Computed values

Ga3In3N8Sc2 (No. 156) by HSE06 -> E_form -0.6 eV per atom
AgTaTiW (No. 99) by PBEsol -> E_form 0.1 eV per atom
NiTa2 (No. 139) by HSE06 -> E_form -0.1 eV per atom
Cu2GePt3 (No. 65) by HSE06 -> E_form -0.4 eV per atom
ZrAgSi (P-6m2) by r2SCAN -> E_form -0.3 eV per atom
In2Al3As3P2 (Imm2) by PET-OMat-S (machine-learned potential) -> E_form -0.4 eV per atom
CsF6Ge2Rb (No. 6) by HSE06 -> E_form -2.5 eV per atom
ScNbO4 (scandium orthoniobate) (No. 88) by LDA (remark: doubtful: it includes the strain energy of another functional's geometry) -> E_form -3.5 eV per atom
CdIr4Si2Sr4Tl (No. 107) by optB88-vdW (remark: doubtful: it includes the strain energy of another functional's geometry) -> E_form -0.5 eV per atom
Au2CuSbSe4 (No. 121) by r2SCAN -> E_form 0.0 eV per atom
NTiZr (No. 65) by RPA@r²SCAN -> E_form -1.3 eV per atom
CuLuO2Y (No. 107) by PBEsol -> E_form -2.3 eV per atom
Ge7Sb (No. 160) by PBEsol -> E_form 0.2 eV per atom
Zr4TeSe3 (I4mm) by r2SCAN -> E_form -1.3 eV per atom
GaSc2Zn (No. 123) by SG4 -> E_form -0.5 eV per atom
CdHg3Se4Sn4 (No. 156) by HSE06 -> E_form -0.2 eV per atom
Cs2KRbSSe (No. 24) by PET-MAD-S 1.6+D3(BJ) (machine-learned potential) -> E_form -1.3 eV per atom
BaCaS2Se2Sr2 (No. 10) by PBEsol -> E_form -2.1 eV per atom
CoCu3Ti4 (No. 99) by LDA -> E_form -0.2 eV per atom
ZrV3CN3 (Amm2) by r2SCAN -> E_form -1.1 eV per atom
MgZn3O4 (Amm2) by PBEsol -> E_form -1.7 eV per atom
VMoSi4 (C2/m) by r2SCAN -> E_form -0.4 eV per atom
Cu2LaNi3 (No. 191) by LDA -> E_form -0.2 eV per atom; vs experiment: formation enthalpy = -128.3 kJ/mol (298 K)
AlCa2Zn (No. 63) by PBEsol -> E_form -0.2 eV per atom
Al2AsBi5In4 (No. 156) by r2SCAN -> E_form -0.1 eV per atom
MgMn2Se2Te (Imm2) by LDA (remark: not the ground state; doubtful: it includes the strain energy of another functional's geometry) -> E_form -0.2 eV per atom
NbWIr6 (P-6m2) by LDA -> E_form -0.5 eV per atom
AlGa3N2P2 (No. 35) by HSE06 -> E_form -0.4 eV per atom
MgCdPd3Si (R3m) by r²SCAN+rVV10 (remark: doubtful: it includes the strain energy of another functional's geometry) -> E_form -0.6 eV per atom
Pt5Rh (No. 12) by LDA (remark: doubtful: it includes the strain energy of another functional's geometry) -> E_form 0.0 eV per atom
V2S3 (R-3c) by r2SCAN -> E_form -1.1 eV per atom
InMgPt (No. 216) by PET-OMat-S (machine-learned potential) -> E_form -0.6 eV per atom